[Boltzmann equation in r²SCAN] monoclinic Ba3Zn2P4 (space group C2/m, no. 12): proportion of κ_L due to wave-like phonon tunnelling at 300 K (Boltzmann equation, r2SCAN) = 5.41 %, mean phonon Γ/ω at 300 K (r2SCAN BTE) = 2.89 %
[DFT-HSE06] triclinic As2OS2 (space group P-1, no. 2): theoretical energy gap = 2.13 eV
[DFT-r2SCAN] tetragonal MnGa2 (space group P4/mmm, no. 123), (100) surface: E_vac − E_F = 4.20 eV
[r²SCAN+rVV10] rhombohedral CaPb3Te4 (space group R-3m, no. 166): calculated density = 7.20 g cm⁻³, E_hull (compound itself excluded from the hull) = 15 meV atom⁻¹, E_coh per atom = 3.53 eV atom⁻¹
[DFT-r2SCAN] Ca4ZrO6 (space group R-3c): V/N = 13.7 Å³/atom
[r²SCAN+rVV10] tetragonal Ba3Sn2 (space group P4_32_12, no. 96), (102) surface: ionisation energy = 2.18 eV
[r²SCAN, with independent particles] monoclinic Hf2Ni2Si3 (space group C2/m, no. 12): imaginary part of the film's refractive index at 193 nm = 2.45, index of refraction of the film at 193 nm = 1.90, layer thickness d (OD = 3, λ = 193 nm) = 43 nm
[HSE06, with r²SCAN's spin-orbit correction] monoclinic ZnSnSbP (space group Cc, no. 9): theoretical bandgap of the photodiode absorber = 0.85 eV